Simulation summary

We ran HSE06 on r2SCAN geometries on an O atom (bonded to 2 In and 1 Zn; to 3 In and 1 Zn without the defect; 2.99 Å from the defect) at interstitial H (charge +1; as a hydroxyl; nearest metals Zn at 2.4 Å, In at 2.6 Å, Zn at 2.8 Å, In at 2.9 Å and In at 2.9 Å) in amorphous In-Zn mixed oxide with a molar In-to-Zn ratio of 2:1 (remark: such values missed their lab check; a learned potential made the glass) and found that its C_Q (e²qQ/h) of ¹⁷O is 3.70 MHz.
We ran r²SCAN on an O atom (bonded to 4 In; 3.18 Å from the defect) at an O vacancy (charge +2; the missing O was bonded to 2 In and 1 Ga; nearest metals Ga at 2.0 Å, In at 2.5 Å, In at 3.0 Å, In at 3.2 Å and Ga at 3.4 Å) in amorphous In-Ga mixed oxide with a molar In-to-Ga ratio of 3:1 (remark: such values missed their lab check; a learned potential made the glass; includes a lasting rearrangement of the glass) and found that its C_Q (e²qQ/h) of ¹⁷O is -5.12 MHz and its asymmetry ηQ of the quadrupole coupling tensor is 0.45.
When an O atom (bonded to 1 In, 1 Ga and 2 Zn; 2.98 Å from the defect) at an O vacancy (charge +2; the missing O was bonded to 3 In and 1 Zn; nearest metals In at 2.2 Å, Zn at 2.4 Å, In at 2.4 Å, In at 2.5 Å and Zn at 2.8 Å) in amorphous In-Ga-Zn oxide (In:Ga:Zn = 2:1:3) is calculated with HSE06 on r2SCAN geometries (remark: such values missed their lab check; a learned potential made the glass), the C_Q (e²qQ/h) of ¹⁷O is -2.53 MHz.
We ran LAK on r2SCAN geometries on an O atom (bonded to 1 Ga and 2 Zn; to 1 Ga and 3 Zn without the defect; 1.77 Å from the defect) at an O vacancy (charge +2; the missing O was bonded to 1 Ga and 2 Zn; nearest metals Ga at 1.8 Å, Zn at 2.1 Å, Zn at 2.5 Å, Zn at 3.2 Å and Zn at 3.6 Å) in amorphous Ga-Zn mixed oxide with a molar Ga-to-Zn ratio of 1:5 (remark: such values missed their lab check; a learned potential made the glass) and found that its C_Q (e²qQ/h) of ¹⁷O is 5.53 MHz.
We ran LAK on r2SCAN geometries on an O atom (bonded to 1 In and 2 Zn; 3.21 Å from the defect) at interstitial H (charge +1; as a hydroxyl; nearest metals Zn at 2.3 Å, Zn at 2.4 Å, In at 2.6 Å, In at 2.8 Å and In at 2.9 Å) in amorphous In-Zn oxide (In:Zn = 1:3) (remark: such values missed their lab check; a learned potential made the glass) and found that its C_Q (e²qQ/h) of ¹⁷O is -1.72 MHz.
When an O atom (bonded to 1 In, 1 Ga and 1 Zn; 2.68 Å from the defect) at interstitial H (charge +1; as a hydroxyl; nearest metals Zn at 2.5 Å, Ga at 2.5 Å, Zn at 2.5 Å, In at 2.7 Å and In at 2.7 Å) in amorphous In-Ga-Zn oxide (In:Ga:Zn = 2:1:2) is calculated with LAK on r2SCAN geometries (remark: such values missed their lab check; a learned potential made the glass; includes a lasting rearrangement of the glass), the C_Q (e²qQ/h) of ¹⁷O is 3.93 MHz.
We ran LAK on r2SCAN geometries on an O atom (bonded to 2 In and 1 Ga; to 1 In, 1 Ga and 1 Zn without the defect; 2.50 Å from the defect) at an O vacancy holding two H (charge 0; as two H on metals; the missing O was bonded to 4 In; nearest metals In at 2.1 Å, In at 2.2 Å, In at 2.4 Å, In at 2.6 Å and In at 3.8 Å) in amorphous mixed oxide of indium, gallium and zinc in the atomic proportions 3:1:1 (remark: such values missed their lab check; a learned potential made the glass; the structure isn't a minimum in HSE06) and found that its C_Q (e²qQ/h) of ¹⁷O is 5.82 MHz.
When an O atom (bonded to 2 Ga and 1 Zn; 3.48 Å from the defect) at interstitial H (charge -1; as a hydroxyl; nearest metals In at 2.7 Å, In at 2.9 Å, Ga at 3.1 Å, Ga at 3.2 Å and In at 3.2 Å) in amorphous mixed oxide of indium, gallium and zinc in the atomic proportions 1:2:1 is calculated with LAK on r2SCAN geometries (remark: such values missed their lab check; a learned potential made the glass; metals trap two of the electrons, and in HSE06 such forms are almost never as stable as charge +1; includes a lasting rearrangement of the glass), the C_Q (e²qQ/h) of ¹⁷O is 5.21 MHz.
We ran r²SCAN on an O atom (bonded to 2 In and 2 Zn; 2.83 Å from the defect) at interstitial H (charge +1; as a hydroxyl; nearest metals In at 2.6 Å, In at 2.7 Å, In at 2.8 Å, Zn at 3.0 Å and In at 3.1 Å) in amorphous In-Zn mixed oxide with a molar In-to-Zn ratio of 1:1 (remark: such values missed their lab check; a learned potential made the glass) and found that its C_Q (e²qQ/h) of ¹⁷O is -2.07 MHz and its asymmetry ηQ of the quadrupole coupling tensor is 0.59.
When an O atom (bonded to 3 Ga; 3.20 Å from the defect) at interstitial H (charge +1; as a hydroxyl; nearest metals Ga at 2.4 Å, Ga at 2.7 Å, In at 2.8 Å, In at 2.8 Å and In at 2.8 Å) in amorphous In-Ga mixed oxide with a molar In-to-Ga ratio of 1:1 is calculated with LAK on r2SCAN geometries (remark: such values missed their lab check; a learned potential made the glass), the C_Q (e²qQ/h) of ¹⁷O is 4.72 MHz.
We ran r²SCAN on an O atom (neighbours Ga at 1.85 Å (which has 4 O), Zn at 1.87 Å (4 O), Zn at 1.95 Å (4 O); 3.83 Å from the defect) at an O vacancy with one H 4.1 Å away (charge -1; as H on metal; the missing O was bonded to 2 Ga and 1 Zn; the metals nearest to the vacant site are Zn at 1.3 Å, Ga at 1.4 Å, Ga at 2.5 Å, Ga at 3.3 Å and Ga at 3.7 Å) in amorphous Ga-Zn mixed oxide with a molar Ga-to-Zn ratio of 2:1 (remark: such values missed their lab check; a learned potential made the glass; metals trap two of the electrons; includes a lasting rearrangement of the glass) and found that its C_Q (e²qQ/h) of ¹⁷O is 4.85 MHz and its asymmetry ηQ of the quadrupole coupling tensor is 0.18.
When an O atom (bonded to 1 Ga and 2 Zn; 2.74 Å from the defect) at an O vacancy with one H 4.4 Å away (charge +1; as H on metal; the missing O was bonded to 2 Ga and 1 Zn; the metals nearest to the vacant site are Ga at 1.8 Å, Ga at 2.0 Å, Zn at 2.7 Å, Zn at 2.9 Å and Zn at 3.2 Å) in a-InGaZnO4 cooled at a rate of 3 × 10¹² K/s is calculated with r²SCAN (remark: such values missed their lab check; a learned potential made the glass), the C_Q (e²qQ/h) of ¹⁷O is 5.38 MHz and the asymmetry ηQ of the quadrupole coupling tensor is 0.51.